Simulation summary

## MgZn2HgTe4 in I-42m
PBE results
remark: doubtful: it includes the strain energy of another functional's geometry
energy relative to the composition-weighted average of MgZn3Te4 and MgHg3Te4 in their I-42m forms: 5.641 meV atom⁻¹